DFT results

According to DFT (r2SCAN), cubic TaScPb2O6 (#225) has a magnetization M of 0.00 Bohr magnetons per atom.
According to hybrid DFT (HSE06), potassium sodium tin selenide (K3NaSn3Se8) (#125) has a calculated direct band gap of 2.40 eV and a calculated E_g^SOC of 2.29 eV. Experimentally, K3NaSn3Se8 (tetragonal) has a band gap of 2.2 eV.